First-principles data

1. Ba3HfTi2O9 (Pmm2), +2.4% (100) biaxial strain: PBE lattice constant a 4.027 Å, lattice constant b 12.42 Å, lattice constant c 4.283 Å, density 6.434 g/cm³, mean distance to the nearest neighbour 2.132 Å, shortest distance from Ba to its first shell of neighbours 2.820 Å
2. ordered Si0.5Ge0.5 (I-4m2): RPBE electron effective mass 0.28 electron masses